Simulation summary

Task: estimate the harmonic transition-state theory on RPBE//rev-vdW-DF2 result for the elementary step *ScCl3 + *Al → *ScCl2 + *AlCl on the Al–Sc-terminated (111) surface of Al3Sc.
Answer: log10 of the forward reaction rate per site in s⁻¹ at unit coverages and 200 °C 5.0, log10 of the forward reaction rate per site in s⁻¹ at unit coverages and 300 °C 6.3, log10 of the forward reaction rate per site in s⁻¹ at unit coverages and 400 °C 7.3 and base-10 logarithm of the per-site reverse rate constant in s⁻¹ at 300 °C and unit coverages 9.7

Q: What does r2SCAN give for P_N in YAl3N4 (yttrium aluminum nitride) (Cm) (an ordered alloy, on the 2a site with 4 Al neighbours at a mean 2.02 Å)?
A: The Bader charge of the P atom in charge state 0 is -2.31 e.

Q: What does RPBE ΔSCF on r2SCAN+rVV10 geometries give for a C atom (in C2H5; bonded to 3 H and C) of reacted ZnEt2 (split into C2H5Zn (on Cu) and C2H5 (on Cu)) on bare Cu(111) surface (coverage 0.67 per nm²) (remark: not checked against measurements; other products may be lower)?
A: The C 1s core-level shift vs. C bonded to 3 H and C in gaseous DEZ (adsorbate-free surface work function added) is -1.33 eV.

Q: What does r2SCAN-D4//ωB97X-D3(BJ) give for the gas-phase dissociative electron attachment e⁻ + SiCl2(OMe) → SiCl(OMe) + Cl⁻ (remark: not checked against measurements)?
A: The thermodynamic energy threshold E_thr at 0 K is -0.57 eV.